Simulation summary

Q: What does r²SCAN+rVV10 give for a-AsSe₃ (remark: a learned potential made the glass)?
A: The density (d) is 4.306 g/cm³, the elastic modulus (E) is 12.7 GPa, the average atomic coordination is 2.25, the average bond length is 2.402 Å and the E_form is 0.00923 eV per atom.

Q: What does r²SCAN+rVV10 give for amorphous Si65Mg30B5 oxynitride with 44% N (remark: a learned potential made the glass)?
A: The density (d) is 2.819 g/cm³, the elastic modulus (E) is 146 GPa, the mean cation coordination number is 4.18, the average bond length is 1.816 Å and the E_form is -2.07 eV per atom.